Simulation summary

BEEF-vdW predicts that a (001) slab of I1 O5 Sr2 (space group C2, #5) (5.6 Å film) (remark: doubtful: it includes the strain energy of another functional's geometry) has a surface formation energy of 0.53 J/m². OFR2 gives a neutral zirconium self-interstitial (Zr<sub>i</sub>) in In1 Zr7 (space group Fm-3m, #225) (32-atom cell, In-rich) (remark: doubtful: it includes the strain energy of another functional's geometry) a defect formation enthalpy ΔH<sub>f</sub> of 2.87 eV. r2SCAN+D4 predicts that ordered Cd<sub>0.2</sub>Hg<sub>0.8</sub>Se<sub>0.8</sub>Te<sub>0.2</sub> (space group I-4m2, #119) has a calculated E<sub>gap</sub> of 0.00 eV. BEEF-vdW predicts that Hf1 N6 W3 Zr2 (space group P3, #143) has a formation energy per atom of -0.93 eV atom⁻¹. PET-MAD-S 1.6 (machine-learned potential) predicts that ordered CaAuMg<sub>0.5</sub>Zn<sub>1.5</sub>Ga (space group C2, #5) has a G<sub>VRH</sub> of 17.88 GPa, a Hill Young's modulus E<sub>H</sub> of 49.29 GPa, a highest phonon frequency at q = 0 for the cell used in the calculation of 267.6 cm⁻¹, an isotropic Poisson ratio (VRH) of 0.378, an aggregate compressional wave velocity V<sub>P</sub> of 3.640 km s⁻¹ and an aggregate shear-wave velocity V<sub>S</sub> of 1.611 km s⁻¹. MACE-MPA-0 (machine-learned potential) gives a neutral oxygen vacancy defect (v<sub>O</sub>) in Nb1 O1 Sc3 (space group Pm-3m, #221) (40-atom cell, from the pure elements) a defect formation enthalpy ΔH<sub>f</sub> of 6.19 eV. r2SCAN+rVV10 gives Al2 Hf3 In1 Ni1 Rh2 (space group Cm, #8) a density of states within about 0.4 eV of the Fermi energy of 0.442 states/eV per atom. r²SCAN predicts that mercury substituting for aluminum (Hg<sub>Al</sub>) in Al1 Mo2 W1 (space group Fm-3m, #225) (25% Hg) has an a of 6.316 Å, an average distance from the dopant site to its 8 nearest neighbors of 2.802 Å and a volume change per atom of 1.986 %.